Calculated properties

compound; space group; theory; result
Mg2MnS6Sc2; No. 12; r2SCAN shifted to the HSE06 gap; "static index of refraction (electronic only) 2.43; high-frequency dielectric constant ε∞ 5.90; n(589 nm) 2.57; static electronic birefringence 0.089; birefringence at a wavelength of 589 nm 0.139; direct-transition absorption onset at α = 1 × 10⁴ cm⁻¹ 2.64 eV"
MnO6WZn; No. 102; r2SCAN+U shifted to the HSE06 gap; "static index of refraction (electronic only) 2.53; high-frequency dielectric constant ε∞ 6.41; n(589 nm) 2.72; static electronic birefringence 0.050; birefringence at a wavelength of 589 nm 0.024; direct-transition absorption onset at α = 1 × 10⁴ cm⁻¹ 2.79 eV"
BaUTaO6; P-31c; r2SCAN+U shifted to the HSE06 gap; "static index of refraction (electronic only) 1.93; high-frequency dielectric constant ε∞ 3.74; n(589 nm) 1.97; static electronic birefringence 0.147; birefringence at a wavelength of 589 nm 0.162; Abbe number 33"
C3Eu4I3LiN6; No. 194; r2SCAN shifted to the HSE06 gap; "static index of refraction (electronic only) 2.08; high-frequency dielectric constant ε∞ 4.34; n(589 nm) 2.22; static electronic birefringence 0.132; birefringence at a wavelength of 589 nm 0.121; direct-transition absorption onset at α = 1 × 10⁴ cm⁻¹ 2.30 eV"
GeInO6Ta; No. 163; r2SCAN shifted to the HSE06 gap; "static index of refraction (electronic only) 2.03; high-frequency dielectric constant ε∞ 4.14; n(589 nm) 2.08; static electronic birefringence 0.108; birefringence at a wavelength of 589 nm 0.116; Abbe number 35"
Ba3CuPtO6; C2/c; r2SCAN shifted to the HSE06 gap; "static index of refraction (electronic only) 2.10; high-frequency dielectric constant ε∞ 4.40; n(589 nm) 2.16; static electronic birefringence 0.130; birefringence at a wavelength of 589 nm 0.160; Abbe number 23"
BrF2Hg2; No. 2; r2SCAN+rVV10 shifted to the HSE06 gap; "static index of refraction (electronic only) 2.11; high-frequency dielectric constant ε∞ 4.46; n(589 nm) 2.22; static electronic birefringence 0.203; birefringence at a wavelength of 589 nm 0.254; Abbe number 13"
B3O9Sr3V; No. 148; r2SCAN+U shifted to the HSE06 gap; "static index of refraction (electronic only) 1.75; high-frequency dielectric constant ε∞ 3.06; n(589 nm) 1.77; static electronic birefringence 0.023; birefringence at a wavelength of 589 nm 0.026; Abbe number 55"
ClF5TcTl2; No. 107; r2SCAN shifted to the HSE06 gap; "static index of refraction (electronic only) 1.80; high-frequency dielectric constant ε∞ 3.24; n(589 nm) 1.83; static electronic birefringence 0.026; birefringence at a wavelength of 589 nm 0.031; Abbe number 34"
NiO6PbTe; No. 163; r2SCAN+U shifted to the HSE06 gap; "static index of refraction (electronic only) 2.10; high-frequency dielectric constant ε∞ 4.42; n(589 nm) 2.18; static electronic birefringence 0.102; birefringence at a wavelength of 589 nm 0.085; direct-transition absorption onset at α = 1 × 10⁴ cm⁻¹ 2.74 eV"
Ga2S2Se; No. 44; r2SCAN shifted to the HSE06 gap; "static index of refraction (electronic only) 2.43; high-frequency dielectric constant ε∞ 5.91; n(589 nm) 2.58; static electronic birefringence 0.100; birefringence at a wavelength of 589 nm 0.087; direct-transition absorption onset at α = 1 × 10⁴ cm⁻¹ 2.20 eV"
Cl4F2Rb2W; No. 12; r2SCAN+U+rVV10 shifted to the HSE06 gap; "static index of refraction (electronic only) 1.79; high-frequency dielectric constant ε∞ 3.20; n(589 nm) 1.83; static electronic birefringence 0.143; birefringence at a wavelength of 589 nm 0.172; direct-transition absorption onset at α = 1 × 10⁴ cm⁻¹ 3.48 eV"